Calculations on Be3CuS4 (P-4m2, No. 115) with derived from the RPA on formation and cohesion (on PBEsol's orbitals) yield a formation energy per sulfur atom in the random phase approximation of -1.97 eV.
With derived from the RPA on formation and cohesion (on PBEsol's orbitals), we obtain for Ag3NbS4 (P-43m, No. 215) a formation energy per sulfur atom in the random phase approximation of -0.92 eV.
With derived from the RPA on formation and cohesion (on PBEsol's orbitals), we obtain for sulvanite (Cu3S4V) a formation energy per sulfur atom in the random phase approximation of -1.28 eV.
With derived from the RPA on formation and cohesion (on PBEsol's orbitals), we obtain for AgCuS4 (P2/m) a formation energy per sulfur atom in the random phase approximation of -0.09 eV.
With derived from the RPA on formation and cohesion (on PBEsol's orbitals), we obtain for Be3Ga2B2S9 (P1) a formation energy per sulfur atom in the random phase approximation of -1.58 eV.
With derived from the RPA on formation and cohesion (on PBEsol's orbitals), we obtain for SnTe2S6 (R-3) a formation energy per sulfur atom in the random phase approximation of -0.18 eV.